Calculated properties

Pb2VO4 (I4/mmm), on the lattice of Ba2VO4 by r2SCAN meta-GGA → largest spin moment on one atom 0.853 μB
orthorhombic F6 N1 O2 Pt1 (Cmmm, no. 65), at 3 GPa by HSE06+D3(BJ) → largest spin moment on one atom 0.492 μB
cubic O4 V1 Zn2 (Fd-3m, no. 227) by DFT-LDA → largest spin moment on one atom 1.052 μB
monoclinic Hg1 Mn1 O2 Se2 Sr2 (Cm, no. 8) by WC → largest spin moment on one atom 4.212 μB
V3GaO8 (Cm), -3.6% uniaxial strain along [010], other dimensions held by r2SCAN meta-GGA → largest spin moment on one atom 0.732 μB, energy relative to the unstrained cell 16.38 meV/atom, uniaxial stress, positive in tension -13.64 GPa
rhombohedral Ag1 Fe2 I1 O6 (R3, no. 146) by r²SCAN+rVV10 → largest spin moment on one atom 3.881 μB
tetragonal Co1 Li2 O2 S2 Sr2 (I4/mmm, no. 139), uniaxially strained by +0.75% along [001] by HSE06 hybrid DFT → largest spin moment on one atom 2.428 μB
rhombohedral F6 Hf1 Mn1 (R-3, no. 148) by DFT-LDA → largest spin moment on one atom 4.553 μB